Computed values

PBEsol gives GaIn3P3As (space group Pm) (remark: doubtful: the gap is so narrow that the bands may be inverted) a hole mass (harmonic mean over directions) of 0.069 m_e. PBEsol predicts that a neutral Si-site vacancy (site 1 of 8) in SnSi8C (space group Cm) (30 atoms/cell) has a density of states within about 0.4 eV of the Fermi level of 0.288 states/eV per atom.